Simulation summary

r²SCAN+rVV10 run on α-quartz SiO2(0001) with initially 9.7 Q2 silanols (OH groups) per nm², after 4.2 HCl per nm² have adsorbed, in-plane supercell area: 1.44 nm2 finished: mean Bader charge (added Cl held by hydrogen bonds alone) = -0.68 e
DFT (r2SCAN) run on a-InGaZnO4, O atom (bonded to 1 In and 3 Zn; 2.92 Å from the defect) at an O vacancy (charge 0; the missing O was bonded to 2 Ga and 1 Zn; nearest metals Ga at 1.6 Å, Zn at 1.6 Å, Ga at 1.7 Å, Zn at 3.1 Å and In at 3.3 Å) (remark: such values missed their lab check; a learned potential made the glass) finished: ¹⁷O NMR quadrupolar coupling parameter C_Q = -1.87 MHz, EFG asymmetry parameter η = 0.66